When the gas-phase dissociative ionization e⁻ + RuH(CO)2 → Ru(CO)2 + H⁺ + 2 e⁻ is calculated with CCSD(T)//ωB97X-D3(BJ) (remark: not checked against measurements), the thermochemical onset at 0 K is 16.15 eV. When diffusion of the Ge interstitial or interstitialcy along the Σ5 (210)[001] symmetric tilt grain boundary in diamond-cubic Si (charge 0) is calculated with r2SCAN (remark: not checked against measurements), the E_m along [001] is 0.78 eV, the E_m along [1-20] is 1.04 eV, the excess migration barrier over bulk for the easiest direction is 0.32 eV and the migration barrier in the easiest direction minus the bulk's, plus the segregation energy is -1.16 eV. When the dissociation of PCl2Br into PCl2 and Br in the gas phase is calculated with B2GP-PLYP-D3(BJ)//ωB97X-D3(BJ) (remark: not checked against measurements), the bond dissociation energy at 0 K is 2.56 eV. We ran r2SCAN on SnO2:Br (P42/mnm, 2.08% of the O sublattice, [Br] = 1.1×10²¹ cm⁻³) (periodic array of neutral dopants, at the undoped r2SCAN lattice, site symmetry m, no spin-orbit coupling) (remark: the same calculation in HSE06 missed its lab check; another form is close in energy, and other methods may prefer it) and found that its calculated ΔE_g on doping (host-like band edges) is 0.019 eV. We ran r2SCAN+rVV10 on the reaction toluidine → C7H8N* + H* (by C-H scission; toluidine = p-toluidine) on W (110), bare (cell footprint 1.13 nm²) and found that its atoms-in-molecules (AIM) charge of the reacting C atom at the transition state is -0.11 e and its atoms-in-molecules (AIM) charge of the reacting H atom at the transition state is -0.17 e. We ran LC-ωPBE-D3(BJ)/SMD//B3LYP-D4 on the aqueous cleavage of the Ge-Ge bond of GeH2(GeH3)-GeH3 (a cluster model of germanium) by acid hydrolysis with H3O⁺ (direct mechanism with no adduct intermediate, 3 additional explicit waters, etchant concentration 1 mol/L) (remark: this method missed its lab check) and found that its Gibbs free energy of association of the separated reactants into the reactant complex at 25 °C is 31.2 kJ/mol, its activation free energy with respect to the isolated reactants at 25 °C (Ge–Ge scission with Ge–O formation and 2 H transfers) is 201.2 kJ/mol and its relative free energy of the product complex (PC) at 25 °C, with the sum of the isolated reactants set to zero is 51.1 kJ/mol. When CH3NCH adsorbed on the (10-12) facet of TaSi2 with Si as the terminating layer is calculated with rev-vdW-DF2 (remark: this method missed its lab check), the formation energy relative to CH4(g), NH3(g) and H2(g) is 1.57 eV. We ran r2SCAN+rVV10 on r2SCAN geometries on brittle cleavage on a (0001) plane containing an interstitial hydrogen layer in Ru (P63/mmc) (Γ_H = 15.79 nm⁻² (1 per primitive 2D cell), cell charge q = 0, cleaved between atomic planes spaced by 2.13 Å) and found that its relaxed ΔW_sep per H atom (bulk-to-surface E_seg, negative if embrittling) is -0.89 eV and its relaxed (W_sep − W_sep,pure)/W_sep,pure is -35.2 %. When the gas-phase protolysis SiH3N(CH3)2 + N2H4 → SiH2(N(CH3)2)(NHNH2) + H2 is calculated with transition-state theory with Eckart tunneling on r2SCAN-D4//ωB97X-D3(BJ) (remark: the same calculation in ωB97M-V missed its lab check on rates), the log10 of the high-pressure-limit rate constant (cm³ molecule⁻¹ s⁻¹) at 100 °C is -30.4, the log10 of the high-pressure-limit rate constant (cm³ molecule⁻¹ s⁻¹) at 200 °C is -27.2, the log10 of the high-pressure-limit rate constant (cm³ molecule⁻¹ s⁻¹) at 300 °C is -25.1 and the log10 of the high-pressure-limit rate constant (cm³ molecule⁻¹ s⁻¹) at 400 °C is -23.5. When gaseous Al(CH3CH(CH2)CH3)3 (10 Pa in 100 Pa of N2) is calculated with PBE0-D3(BJ) (remark: not checked against measurements), the base-10 logarithm of the equilibrium fraction of formula units that are monomeric at 100 °C is 0.0, the base-10 logarithm of the equilibrium fraction of formula units that are monomeric at 200 °C is 0.0, the base-10 logarithm of the equilibrium fraction of formula units that are monomeric at 300 °C is 0.0 and the base-10 logarithm of the equilibrium fraction of formula units that are monomeric at 400 °C is 0.0. We ran PBEsol on HSE06 geometries on O-site N complexed with O-site N in monoclinic HfO2 (charge -1, spin 1/2, on the O site with 4 Hf at a mean 2.20 Å and the O site with 4 Hf at a mean 2.20 Å, about Ci symmetry, nucleus: O with 3 Hf at 2.03 to 2.11 Å, 2.94 Å from the atom with the most spin, mean of 2 alike) (remark: this charge is never the stable one) and found that its a_iso(¹⁷O) is -2.34 MHz, its ¹⁷O anisotropic HFCC A_aniso (A∥ = A_iso + 2A_aniso) is -1.33 MHz, its ¹⁷O quadrupolar coupling constant C_Q is -0.56 MHz and its N↑ − N↓ in the atom's Voronoi cell is 0.007 electrons. We ran transition-state theory on optB88-vdW//r2SCAN+rVV10 on HfCl4 adsorbed on hydroxylated hexagonal La2O3(0001), with 10.0 OH per nm² (1.20 nm² cell) (remark: not checked against measurements; includes a rearrangement of the surface; the slab has a lower form; the surface has many forms, and lower ones may exist) and found that its Arrhenius parameter E_a of molecular desorption at 250 °C is 3.53 eV, its log10 k_des (k_des in s⁻¹) for desorption of the intact molecule at 150 °C is -23.1, its log10 k_des (k_des in s⁻¹) for desorption of the intact molecule at 250 °C is -15.0, its log10 k_des (k_des in s⁻¹) for desorption of the intact molecule at 350 °C is -9.6 and its log10 k_des (k_des in s⁻¹) for desorption of the intact molecule at 450 °C is -5.6. When Mo-site Fe in molybdenite (MoS2) (P63/mmc) (under the most favourable growth conditions for the dopant, Δμ_Fe = -0.44 eV and Δμ_Mo = -1.72 eV relative to the elemental phases) is calculated with r2SCAN+rVV10 with HSE06 band edges (remark: a lower state may be missing; the defect may not keep this charge in a larger cell; not checked against measurements), the ΔE_f(q = +2) with the Fermi energy at the VBM is 2.35 eV. We ran DD-RSH-CAM on O-site B in polar orthorhombic ZrO2 (lattice site of multiplicity 4 and Wyckoff letter a, bonded to 4 Zr and 3 O, bond lengths averaging 2.35 Å) and found that its transition level (+/3+) above E_v is 4.67 eV and its transition level (+/3+) below E_c is 1.80 eV. When gaseous PbH3 is calculated with PBE0-D3(BJ), the distance from the central Pb to the ligand H atom is 1.774 Å, the IAO partial charge of the central Pb atom is 0.32 e and the q_Bader(Pb), central atom is 0.76 e. We ran HSE06 on P on Se's site next to interstitial H in 2H-WSe2 (P63/mmc) (2H polytype, at the measured lattice, charge 0, C3v symmetry, local vibrational mode: the 3rd highest of 4) and found that its harmonic vibrational frequency is 416 cm-1. We ran B2GP-PLYP-D3(BJ)//ωB97X-D3(BJ) on the electron-induced heterolytic dissociation Ru(C6H6)2 → Ru(C6H6)⁻ + C6H6⁺ in the gas phase (remark: not checked against measurements) and found that its thermochemical onset at 0 K is 11.06 eV. We ran ωB97M-V//ωB97X-D3(BJ) on the reactant complex of the gas-phase ligand exchange Pt(MeCp)(CH3)3 + AlCl3 → Pt(CH3)3Cl + Al(MeCp)Cl2 (in the singlet electronic state) (remark: not checked against measurements) and found that its enthalpy at 298 K with respect to the infinitely separated reactants is -72.4 kJ/mol. When bulk InAs (F-43m) in which 1.56% of the indium sites are occupied by beryllium (impurity density 2.8×10²⁰ cm⁻³) (regular array of uncharged dopant atoms, r2SCAN+rVV10-optimized cell of the undoped host, spin-orbit effects omitted) is calculated with LAK on r2SCAN geometries (remark: not checked against measurements), the E_V − E_F is 0.108 eV and the Fermi level position below the conduction band minimum is 0.704 eV. We ran r2SCAN-D4//ωB97X-D3(BJ) on gaseous AlF3(NHMe2) (name: (dimethylamine)trifluoroaluminium) (remark: not checked against measurements) and found that its vertical IE is 11.46 eV and its adiabatic ionisation potential (AIP) for forming the cation as weakly bound fragments is 9.48 eV. We ran rev-vdW-DF2 on BuOH adsorbed on bare Mo(110) (molecular adsorption, coverage 0.89 nm⁻²) (remark: the same calculation in r2SCAN+rVV10 missed its lab check) and found that its E_ad (negative values indicate attraction to the surface) is -1.10 eV. We ran r2SCAN+rVV10 on a supported Ag_5 cluster on hydroxylated α-Al2O3(0001) at a bridging-OH density of 15.3 nm⁻² (most stable structure located, not reacted with the substrate) (remark: this method missed its lab check) and found that its E_b = [n E_adatom/slab − E_cluster/slab − (n − 1) E_slab]/n is 1.10 eV, its adatom detachment energy (one atom, final state an isolated adatom) is 1.38 eV, its formation energy per atom with respect to bulk metal is 1.43 eV, its per-atom atomisation energy of the adsorbed cluster into gas-phase atoms, leaving the clean slab is 1.74 eV and its splitting energy into 3-atom + 2-atom adsorbed clusters is 1.50 eV. When the gas-phase ion-pair dissociation e⁻ + SnHCl3 → SnHCl2⁺ + Cl⁻ + e⁻ is calculated with r2SCAN-D4//ωB97X-D3(BJ) (remark: not checked against measurements), the thermochemical onset at 0 K is 8.42 eV. When adsorbed HfCl4 on a fluorinated wz-ZnO (10-10) surface carrying 11.9 F atoms per nm² (coverage 0.75 per nm², reacted: split into HfCl3 (on F, O and Zn) and Cl (on Zn), 1 Hf-Cl bond opened) is calculated with HSE06-D3//r2SCAN+rVV10 (remark: not checked against measurements; the surface is metastable, as it has a lower form; other products may be lower), the reactive adsorption energy E_ads vs. gas-phase adsorbate (more negative = stronger binding) is -2.84 eV.